GAM gives Ca3ScNSb2 [Immm] a cell volume per atom of 25 A^3/atom.

r²SCAN+rVV10 gives Mo3N2 [R-3m] a cell volume per atom of 11 A^3/atom.